First-principles data

[r2SCAN ΔSCF on r2SCAN+rVV10 geometries] bare Si(100) p(2×2) surface with tilted dimers, surface Si atom (bonded to 3 Si, and to O of the adsorbate; 0.4 Å below the adsorbate-free surface's top heavy atom) beside intact adsorbed W(CO)6, coverage 0.85 per nm² (remark: its lab check passed, but had no case like this; at best metastable, as a reacted form is lower): core-level Si 2p3/2 binding energy (from the vacuum level of the adsorbate-free surface, calibrated to one measured line) = 105.31 eV, core-level Si 2p3/2 binding-energy shift (relative to the substrate's own line) = 1.06 eV, initial-state part of the Si 2p3/2 shift (relative to the substrate's own line) = 0.99 eV, final-state (screening) part of the Si 2p3/2 shift (relative to the substrate's own line) = 0.07 eV
[HSE06 ΔSCF on r2SCAN+rVV10 geometries] amorphous SiO2 with 2.1 OSiMe3 and 2.1 OH per nm², surface Si atom (bonded to O and 3 C; 1.4 Å below the surface's top heavy atom; one of 3 alike) (remark: its lab check passed, but had no case like this; one small patch, and a learned potential made the glass; the surface is metastable, as it has a lower form): core-level Si 2p3/2 binding energy (from the vacuum level, calibrated to one measured line) = 105.91 eV, core-level Si 2p3/2 binding-energy shift (relative to the substrate's own line) = -2.51 eV